Simulation summary

ScInSe3 (scandium indium selenide), 2D slab
functional: DFT-LDA
mean distance to the nearest neighbour: 2.631 Å
height between the outermost atoms: 6.330 Å
lattice constant a: 3.816 Å
lattice constant b: 6.689 Å
mean distance from the Sc site to its 6 nearest neighbours: 2.682 Å

PtCoB2 (space group Pmn21), on the lattice of FeCoB2
functional: GGA-PBE
mean distance to the nearest neighbour: 1.919 Å
mean distance from the Pt site to its 7 nearest neighbours: 2.246 Å

CsVBr3 (cesium vanadium bromide) (space group P6_3/mmc, hexagonal), +3% biaxial strain in the (0001) plane, other dimensions held
functional: GGA-PBEsol
mean distance to the nearest neighbour: 2.859 Å
shortest distance from V to its first shell of neighbours: 2.613 Å
longest distance from V to its first shell of neighbours: 2.613 Å

MgCd2SeTe2 (space group Cm), +3% uniaxial strain along [010], other dimensions held
functional: GGA-PBEsol
mean distance to the nearest neighbour: 2.694 Å
shortest distance from Mg to its first shell of neighbours: 2.582 Å
longest distance from Mg to its first shell of neighbours: 2.816 Å

WMo3S3Te5 (space group Cm), +3.6% shear strain between [010] and [001]
functional: r²SCAN+rVV10
mean distance to the nearest neighbour: 2.525 Å
shortest distance from W to its first shell of neighbours: 2.381 Å
longest distance from W to its first shell of neighbours: 2.381 Å

Au3AsS3 (space group R3c, rhombohedral), on the lattice of Ag3AsS3
functional: GGA-PBEsol
mean distance to the nearest neighbour: 2.306 Å
mean distance from the Au site to its 3 nearest neighbours: 2.594 Å

AuBiO2 (gold bismuth oxide) (space group P4mm, tetragonal), on the lattice of AgBiO2
functional: PBE+D3(BJ)
mean distance to the nearest neighbour: 2.309 Å
mean distance from the Au site to its 4 nearest neighbours: 2.307 Å

RhCo (space group R-3m), +2% uniaxial strain along [1-100], other dimensions held
functional: GGA-PBEsol
mean distance to the nearest neighbour: 2.571 Å
shortest distance from Co to its first shell of neighbours: 2.571 Å
longest distance from Co to its first shell of neighbours: 2.643 Å

Mg3GeZn2O6 (space group P3m1, trigonal), on the lattice of Mg3CdZn2O6
functional: GGA-PBEsol
mean distance to the nearest neighbour: 1.988 Å
mean distance from the Ge site to its 4 nearest neighbours: 2.203 Å

LuInTa2O8 (lutetium indium tantalum oxide) (space group P2, monoclinic), +3% biaxial strain in the (001) plane, other dimensions held
functional: r²SCAN
mean distance to the nearest neighbour: 1.986 Å
shortest distance from O to its first shell of neighbours: 1.901 Å
longest distance from O to its first shell of neighbours: 2.219 Å

Pb3Se2Te (space group C2/c, monoclinic), -2.4% biaxial strain in the (100) plane, other dimensions held
functional: GGA-PBE
mean distance to the nearest neighbour: 3.072 Å
shortest distance from Te to its first shell of neighbours: 3.173 Å
longest distance from Te to its first shell of neighbours: 3.211 Å

wurtzite AlN (space group P6_3mc, hexagonal), -4.5% biaxial strain in the (11-20) plane, other dimensions held
functional: GGA-PBE
mean distance to the nearest neighbour: 1.842 Å
shortest distance from Al to its first shell of neighbours: 1.842 Å
longest distance from Al to its first shell of neighbours: 1.857 Å

Cu2PbO2 (copper lead oxide) (space group C2/c, monoclinic), +3.38% shear strain between [001] and [010]
functional: r²SCAN
mean distance to the nearest neighbour: 1.934 Å
shortest distance from Pb to its first shell of neighbours: 2.274 Å
longest distance from Pb to its first shell of neighbours: 2.499 Å

Fe-Co-Pt compound Fe3Co2Pt (space group P-3m1, trigonal), +2.25% shear strain between [11-20] and [0001]
functional: GGA-PBEsol
mean distance to the nearest neighbour: 2.425 Å
shortest distance from Co to its first shell of neighbours: 2.388 Å
longest distance from Co to its first shell of neighbours: 3.037 Å

TaV2MoO6 (tantalum vanadium molybdenum oxide) (space group R3, rhombohedral), +1% uniaxial strain along [0001], other dimensions held
functional: GGA-PBE
mean distance to the nearest neighbour: 2.014 Å
shortest distance from Ta to its first shell of neighbours: 2.078 Å
longest distance from Ta to its first shell of neighbours: 2.153 Å

Mg2SiO4 (space group Fd-3m, cubic), +5.4% shear strain between [001] and [110]
functional: GGA-PBE
mean distance to the nearest neighbour: 1.791 Å
shortest distance from Si to its first shell of neighbours: 1.675 Å
longest distance from Si to its first shell of neighbours: 1.686 Å